First-principles data

According to HSE06, BaPbP2Se6 [#2] has a computed least direct gap of 2.81 eV.
According to r²SCAN+rVV10, trirutile Li2GeF6 has a computed least direct gap of 7.26 eV.